crystal; symmetry; system; method; N_unpaired (excluding 4f, q = +2); N_unpaired (excluding 4f, q = +1); N_unpaired (excluding 4f, q = 0); N_unpaired (excluding 4f, q = -1)
Cs3Tb2DyS6; C2/m; V on Dy's site; r2SCAN+rVV10 with HSE06 band edges; 0.00; 1; 2; 3